When single Ni atom on freestanding pristine monolayer 1T-HfSe2 is calculated with HSE06+rVV10 on r2SCAN+rVV10 geometries (remark: the same calculation in r2SCAN+rVV10 missed its lab check), the E_ads at the most favorable site, referenced to the isolated atom, positive for binding is 3.18 eV.
When one Ag atom on free-standing graphene with a six-atom hole (one ring) whose 6 rim atoms each carry one H is calculated with r2SCAN+rVV10 (remark: this method missed its lab check), the E_ads at the most favorable site, referenced to the isolated atom, positive for binding is 0.44 eV, the transition-state energy for penetration relative to the free atom is 0.86 eV, the energy relative to bulk Ag at its deepest site is 2.72 eV, the energy relative to bulk Ag at the transition state for passing through is 4.02 eV, the energy relative to an adatom on the pristine sheet at its deepest site is -0.17 eV and the energy relative to an adatom on the pristine sheet at the transition state for passing through is 1.13 eV.
When one Au atom on free-standing intact monolayer h-BN under 4% biaxial tension is calculated with r2SCAN+rVV10 (remark: this method missed its lab check), the E_ads at the most favorable site, referenced to the isolated atom, positive for binding is 0.62 eV, the transition-state energy for penetration relative to the free atom is 6.40 eV, the energy relative to bulk Au at its deepest site is 3.19 eV and the energy relative to bulk Au at the transition state for passing through is 10.21 eV.
We ran rev-vdW-DF2 on r2SCAN+rVV10 geometries on single Al atom on freestanding monolayer h-BN with a tetravacancy (one B and its three nearest neighbours missing) (remark: the same calculation in r2SCAN+rVV10 missed its lab check) and found that its E_ads at the most favorable site, referenced to the isolated atom, positive for binding is 1.29 eV, its transition-state energy for penetration relative to the free atom is 0.73 eV, its energy relative to an adatom on the pristine sheet at its deepest site is -0.97 eV and its energy relative to an adatom on the pristine sheet at the transition state for passing through is 1.05 eV.
We ran RPBE on r2SCAN+rVV10 geometries on one Ti atom on free-standing monolayer 1H-MoSe2 with a vacancy of one Mo and three of its Se neighbours (cut from the upper face) (remark: the same calculation in r2SCAN+rVV10 missed its lab check) and found that its E_ads at the most favorable site, referenced to the isolated atom, positive for binding is 6.37 eV, its transition-state energy for penetration relative to the free atom is -5.23 eV, its energy relative to an adatom on the pristine sheet at its deepest site is -4.78 eV and its energy relative to an adatom on the pristine sheet at the transition state for passing through is -3.63 eV.
We ran RPBE on r2SCAN+rVV10 geometries on one Cr atom on free-standing pristine graphene sheet under 6% biaxial tension (remark: the same calculation in r2SCAN+rVV10 missed its lab check) and found that its E_ads at the most favorable site, referenced to the isolated atom, positive for binding is 0.31 eV and its transition-state energy for penetration relative to the free atom is 3.29 eV.
When the In_Ag–Zn_Ag defect pair in Ag [Fm-3m] (supercell with 108 lattice sites) is calculated with r2SCAN meta-GGA (remark: this method missed its lab check on indium's pairs in Cu and Ag), the binding energy Eb in the most energetically favorable arrangement identified (positive values indicate attraction) is 0.008 eV.
We ran HSE06+rVV10 on r2SCAN+rVV10 geometries on single Cu atom on suspended graphene with one C vacancy and N substituted at all 3 rim sites (remark: the same calculation in r2SCAN+rVV10 missed its lab check) and found that its E_ads at the most favorable site, referenced to the isolated atom, positive for binding is 3.37 eV, its transition-state energy for penetration relative to the free atom is -2.10 eV, its energy relative to an adatom on the pristine sheet at its deepest site is -3.12 eV and its energy relative to an adatom on the pristine sheet at the transition state for passing through is -1.85 eV.
When one Pt atom on suspended graphene with a C mono-vacancy under 6% tensile biaxial strain is calculated with HSE06+rVV10 on r2SCAN+rVV10 geometries (remark: the same calculation in r2SCAN+rVV10 missed its lab check), the E_ads at the most favorable site, referenced to the isolated atom, positive for binding is 8.59 eV, the transition-state energy for penetration relative to the free atom is -7.57 eV, the energy relative to an adatom on the pristine sheet at its deepest site is -6.46 eV and the energy relative to an adatom on the pristine sheet at the transition state for passing through is -5.44 eV.
We ran HSE06+rVV10 on r2SCAN+rVV10 geometries on lone tungsten atom on a free-standing one-layer 1T-TiS2 membrane with one missing S atom in the top face (remark: the same calculation in r2SCAN+rVV10 missed its lab check) and found that its E_ads at the most favorable site, referenced to the isolated atom, positive for binding is 6.15 eV and its energy relative to an adatom on the pristine sheet at its deepest site is -0.87 eV.
We ran r2SCAN meta-GGA on the complex of an interstitial C atom and a substitutional S_Cu defect in Cu [Fm-3m] (supercell of 108 sites, d_pair = 1.75 Å, no host neighbors in common, CN(C–Cu) = 4) (remark: not checked against measurements) and found that its E_bind (> 0 attractive, < 0 repulsive) is 0.005 eV.
We ran rev-vdW-DF2 on r2SCAN+rVV10 geometries on Bi adatom on a free-standing 1T-SnS2 monolayer with a nearest-neighbour S divacancy across the layer, one vacancy in the top and one in the bottom face (remark: the same calculation in r2SCAN+rVV10 missed its lab check) and found that its E_ads at the most favorable site, referenced to the isolated atom, positive for binding is 2.31 eV, its transition-state energy for penetration relative to the free atom is -0.40 eV, its energy relative to an adatom on the pristine sheet at its deepest site is -0.89 eV and its energy relative to an adatom on the pristine sheet at the transition state for passing through is 1.02 eV.
We ran rev-vdW-DF2 on r2SCAN+rVV10 geometries on Rh on pristine free-standing 1L h-BN (single atom) (remark: the same calculation in r2SCAN+rVV10 missed its lab check) and found that its E_ads at the most favorable site, referenced to the isolated atom, positive for binding is 1.33 eV and its transition-state energy for penetration relative to the free atom is 4.06 eV.
We ran HSE06+rVV10 on r2SCAN+rVV10 geometries on lone chromium atom on a free-standing one-layer 1T-TiS2 membrane with one missing S atom in the top face (remark: the same calculation in r2SCAN+rVV10 missed its lab check; a site away from the opening is lower) and found that its E_ads at the most favorable site, referenced to the isolated atom, positive for binding is 2.73 eV and its energy relative to an adatom on the pristine sheet at its deepest site is 0.00 eV.
We ran rev-vdW-DF2 on r2SCAN+rVV10 geometries on one cobalt atom on free-standing monolayer 1H-MoTe2 with one molybdenum vacancy (remark: the same calculation in r2SCAN+rVV10 missed its lab check) and found that its E_ads at the most favorable site, referenced to the isolated atom, positive for binding is 7.15 eV and its energy relative to an adatom on the pristine sheet at its deepest site is -4.79 eV.
When a pristine free-standing h-BN monolayer with one Cl atom on its surface is calculated with HSE06-D3(BJ) on r2SCAN+rVV10 geometries (remark: barely checked against measurements), the binding energy Eb at the lowest-energy site (with respect to the isolated atom, positive for binding) is 0.50 eV and the energy relative to ½ Cl2 (at its deepest site) is 0.82 eV.
When one Al atom on free-standing pristine monolayer 1H-MoS2, at 2% biaxial tension is calculated with r2SCAN+rVV10 (remark: this method missed its lab check), the E_ads at the most favorable site, referenced to the isolated atom, positive for binding is 1.89 eV, the transition-state energy for penetration relative to the free atom is 0.85 eV, the energy relative to bulk Al at its deepest site is 1.84 eV and the energy relative to bulk Al at the transition state for passing through is 4.59 eV.
We ran RPBE on r2SCAN+rVV10 geometries on one Sn atom on free-standing monolayer 1H-MoS2 with three empty S columns about one ring (remark: the same calculation in r2SCAN+rVV10 missed its lab check) and found that its E_ads at the most favorable site, referenced to the isolated atom, positive for binding is 3.96 eV, its transition-state energy for penetration relative to the free atom is -1.19 eV, its energy relative to an adatom on the pristine sheet at its deepest site is -3.33 eV and its energy relative to an adatom on the pristine sheet at the transition state for passing through is -0.55 eV.
We ran HSE06+rVV10 on r2SCAN+rVV10 geometries on one Li atom on substrate-free graphene with a V6 hole (one C6 ring removed) and one F attached to each of its 6 rim atoms (remark: the same calculation in r2SCAN+rVV10 missed its lab check) and found that its E_ads at the most favorable site, referenced to the isolated atom, positive for binding is 2.85 eV and its energy relative to an adatom on the pristine sheet at its deepest site is -1.53 eV.
We ran rev-vdW-DF2 on one Ta atom on free-standing monolayer 1H-NbS2 with two S vacancies, one in each face and as close as they can be (remark: the same calculation in r2SCAN+rVV10 missed its lab check; includes a lasting relaxation of the sheet) and found that its E_ads at the most favorable site, referenced to the isolated atom, positive for binding is 7.88 eV, its transition-state energy for penetration relative to the free atom is -6.22 eV, its energy relative to bulk Ta at its deepest site is 0.37 eV, its energy relative to bulk Ta at the transition state for passing through is 2.03 eV, its energy relative to an adatom on the pristine sheet at its deepest site is 0.04 eV and its energy relative to an adatom on the pristine sheet at the transition state for passing through is 1.70 eV.
We ran rev-vdW-DF2 on r2SCAN+rVV10 geometries on one In atom on free-standing graphene with a divacancy whose 4 rim atoms each carry one H (remark: the same calculation in r2SCAN+rVV10 missed its lab check) and found that its E_ads at the most favorable site, referenced to the isolated atom, positive for binding is 1.03 eV, its transition-state energy for penetration relative to the free atom is 2.39 eV, its energy relative to an adatom on the pristine sheet at its deepest site is -0.09 eV and its energy relative to an adatom on the pristine sheet at the transition state for passing through is 3.33 eV.
When one Ir atom on suspended graphene with a C mono-vacancy under 2% tensile biaxial strain is calculated with r2SCAN+rVV10 (remark: this method missed its lab check), the E_ads at the most favorable site, referenced to the isolated atom, positive for binding is 9.84 eV, the energy relative to bulk Ir at its deepest site is -2.26 eV and the energy relative to an adatom on the pristine sheet at its deepest site is -8.48 eV.
We ran r2SCAN+rVV10 on one Mg atom on free-standing monolayer h-BN with a single B vacancy whose 3 rim atoms are replaced by O (remark: this method missed its lab check) and found that its E_ads at the most favorable site, referenced to the isolated atom, positive for binding is 0.17 eV, its transition-state energy for penetration relative to the free atom is 2.45 eV, its energy relative to bulk Mg at its deepest site is 1.64 eV, its energy relative to bulk Mg at the transition state for passing through is 4.26 eV, its energy relative to an adatom on the pristine sheet at its deepest site is -0.03 eV and its energy relative to an adatom on the pristine sheet at the transition state for passing through is 2.59 eV.
We ran rev-vdW-DF2 on r2SCAN+rVV10 geometries on single Sb atom on freestanding 1H-WSe2 monolayer with an Se divacancy formed by removing the top and bottom Se atoms of one column (remark: the same calculation in r2SCAN+rVV10 missed its lab check) and found that its E_ads at the most favorable site, referenced to the isolated atom, positive for binding is 2.84 eV, its transition-state energy for penetration relative to the free atom is -0.16 eV, its energy relative to an adatom on the pristine sheet at its deepest site is -2.54 eV and its energy relative to an adatom on the pristine sheet at the transition state for passing through is 0.14 eV.
When single Na atom on freestanding 1H-TaS2 monolayer with an S divacancy formed by removing the top and bottom S atoms of one column is calculated with rev-vdW-DF2 (remark: the same calculation in r2SCAN+rVV10 missed its lab check), the E_ads at the most favorable site, referenced to the isolated atom, positive for binding is 2.63 eV, the transition-state energy for penetration relative to the free atom is 0.62 eV, the energy relative to bulk Na at its deepest site is -1.61 eV, the energy relative to bulk Na at the transition state for passing through is 1.63 eV, the energy relative to an adatom on the pristine sheet at its deepest site is 0.39 eV and the energy relative to an adatom on the pristine sheet at the transition state for passing through is 3.64 eV.
When Ag single atom on freestanding 1H-MoS2 (monolayer) with a 21.8° tilt grain boundary of 5-7 dislocation cores and Mo-Mo bonds is calculated with RPBE on r2SCAN+rVV10 geometries (remark: the same calculation in r2SCAN+rVV10 missed its lab check), the E_ads at the most favorable site, referenced to the isolated atom, positive for binding is 1.33 eV, the transition-state energy for penetration relative to the free atom is 1.74 eV, the energy relative to an adatom on the pristine sheet at its deepest site is -1.18 eV and the energy relative to an adatom on the pristine sheet at the transition state for passing through is 1.89 eV.
When isolated scandium atom on a free-standing hexagonal BN monolayer with a single nitrogen vacancy is calculated with RPBE on r2SCAN+rVV10 geometries (remark: the same calculation in r2SCAN+rVV10 missed its lab check; a lower state that displaces an atom of the sheet isn't counted), the E_ads at the most favorable site, referenced to the isolated atom, positive for binding is 1.82 eV and the energy relative to an adatom on the pristine sheet at its deepest site is -1.88 eV.
We ran rev-vdW-DF2 on r2SCAN+rVV10 geometries on one Zn atom on free-standing graphene with a six-atom hole (one ring) whose 6 rim atoms each carry one F (remark: the same calculation in r2SCAN+rVV10 missed its lab check; a lower state that displaces an atom of the sheet isn't counted; a site away from the opening is lower) and found that its E_ads at the most favorable site, referenced to the isolated atom, positive for binding is 0.08 eV and its energy relative to an adatom on the pristine sheet at its deepest site is 0.05 eV.
We ran HSE06+rVV10 on r2SCAN+rVV10 geometries on one Rh adatom on free-standing monolayer 1H-MoS2 with two S vacancies, one per face at the closest possible separation, under 6% biaxial tensile strain (remark: the same calculation in r2SCAN+rVV10 missed its lab check) and found that its E_ads at the most favorable site, referenced to the isolated atom, positive for binding is 6.47 eV, its transition-state energy for penetration relative to the free atom is -6.10 eV, its energy relative to an adatom on the pristine sheet at its deepest site is -3.53 eV and its energy relative to an adatom on the pristine sheet at the transition state for passing through is -3.15 eV.
We ran HSE06+rVV10 on r2SCAN+rVV10 geometries on single Ta atom on freestanding 1H-WS2 monolayer with an S divacancy formed by removing the top and bottom S atoms of one column (remark: the same calculation in r2SCAN+rVV10 missed its lab check) and found that its E_ads at the most favorable site, referenced to the isolated atom, positive for binding is 6.03 eV, its transition-state energy for penetration relative to the free atom is -2.01 eV, its energy relative to an adatom on the pristine sheet at its deepest site is -3.87 eV and its energy relative to an adatom on the pristine sheet at the transition state for passing through is 0.16 eV.
We ran PBEsol on rescaled r2SCAN geometries on a pair of carbon interstitials in Ir [Fm-3m] (4.11 Å pair in a 108-site cell, 6 Ir in the first shell of each C, 1 host atom common to both) (remark: not checked against measurements) and found that its E_bind (> 0 attractive, < 0 repulsive) is -0.489 eV.
We ran HSE06+rVV10 on r2SCAN+rVV10 geometries on single Au adatom on a free-standing pristine 1H-WS2 monolayer (remark: the same calculation in r2SCAN+rVV10 missed its lab check) and found that its E_ads at the most favorable site, referenced to the isolated atom, positive for binding is 0.73 eV and its transition-state energy for penetration relative to the free atom is 6.15 eV.